First-principles data

transition-state theory on r2SCAN+rVV10 with PBEsol's prefactor predicts that the W monomer on Ru(0001) with a quarter of the first-layer atoms replaced by Si (remark: not checked against measurements; the slab's magnetism may be an artefact; the added element's arrangement is assumed) has a single-path hopping rate in the most favourable direction at 25 °C of 45 s⁻¹, a single-path hopping rate in the most favourable direction at 100 °C of 6400 s⁻¹, a single-path hopping rate in the most favourable direction at 250 °C of 1.8e+06 s⁻¹ and a single-path hopping rate in the most favourable direction at 400 °C of 4.3e+07 s⁻¹.
transition-state theory on PBEsol with r2SCAN+rVV10's prefactor predicts that the Ru monomer on Ta(110) with a quarter of the first-layer atoms replaced by Zn (remark: not checked against measurements; the added element's arrangement is assumed) has a single-path hopping rate in the most favourable direction at 25 °C of 5.9e-08 s⁻¹, a single-path hopping rate in the most favourable direction at 100 °C of 0.00055 s⁻¹, a single-path hopping rate in the most favourable direction at 250 °C of 18 s⁻¹ and a single-path hopping rate in the most favourable direction at 400 °C of 6000 s⁻¹.
transition-state theory on r2SCAN+rVV10 gives a lone W adatom on a single pseudomorphic W layer supported on Mo(110) (remark: not checked against measurements; the added element's arrangement is assumed) a single-path hopping rate in the most favourable direction at 25 °C of 0.00030 s⁻¹, a single-path hopping rate in the most favourable direction at 100 °C of 0.44 s⁻¹, a single-path hopping rate in the most favourable direction at 250 °C of 1800 s⁻¹ and a single-path hopping rate in the most favourable direction at 400 °C of 170000 s⁻¹.
transition-state theory on r2SCAN+rVV10 gives the Cu monomer on W(110) with a quarter of the first-layer atoms replaced by Ru (remark: not checked against measurements; the added element's arrangement is assumed) a single-path hopping rate in the most favourable direction at 25 °C of 780000 s⁻¹, a single-path hopping rate in the most favourable direction at 100 °C of 1.4e+07 s⁻¹, a single-path hopping rate in the most favourable direction at 250 °C of 3.8e+08 s⁻¹ and a single-path hopping rate in the most favourable direction at 400 °C of 2.4e+09 s⁻¹.
transition-state theory on PBEsol with r2SCAN+rVV10's prefactor gives a single adsorbed ruthenium atom on (100)-oriented copper strained 1.5% in biaxial tension (remark: not checked against measurements) a single-path hopping rate in the most favourable direction at 25 °C of 0.00016 s⁻¹, a single-path hopping rate in the most favourable direction at 100 °C of 0.32 s⁻¹, a single-path hopping rate in the most favourable direction at 250 °C of 1800 s⁻¹ and a single-path hopping rate in the most favourable direction at 400 °C of 220000 s⁻¹.
transition-state theory on PBEsol with r2SCAN+rVV10's prefactor gives a single H_ad on bare, dimerized Si(100) (buckled, p(2×2)) (remark: the same calculation in r2SCAN+rVV10 missed its lab check on barriers; the search for paths was incomplete) a single-path hopping rate in the most favourable direction at 25 °C of 7.4e-13 s⁻¹, a single-path hopping rate in the most favourable direction at 100 °C of 8.9e-08 s⁻¹, a single-path hopping rate in the most favourable direction at 250 °C of 0.058 s⁻¹ and a single-path hopping rate in the most favourable direction at 400 °C of 100 s⁻¹.
transition-state theory on RPBE with PBEsol's prefactor gives a lone Cu adatom on 1.5% biaxially compressed Rh(111) (remark: not checked against measurements) a single-path hopping rate in the most favourable direction at 25 °C of 4.6e+10 s⁻¹ and a single-path hopping rate in the most favourable direction at 100 °C of 9.8e+10 s⁻¹.